Calculated properties

| formula | symmetry | case | functional | remark | result |
|---|---|---|---|---|---|
| ordered Ga₀.₇₅Al₀.₂₅P₀.₅As₀.₅ | Cmm2 | Al(As)⁰ center, supercell size: 32 atoms | r2SCAN meta-GGA | doubtful: the moment doesn't fit the electron count, so bands are partly filled on this k-mesh | net spin moment of the cell 0.889 μB; largest spin moment on one atom 0.136 μB |
| orthorhombic BeSiN2 | Pna21 | Nb substituting for Si, 1 in 8 | DFT (PBEsol) | - | net spin moment of the cell 1 μB |